DFT results

- ScBC in P6₃/mmc, compare: mixture: DFT-PBEsol PBEsol band gap 0.00 eV
- Ca₃Al₃N₅ in P1̄, compare: mixture: DFT-PBEsol PBEsol band gap 2.65 eV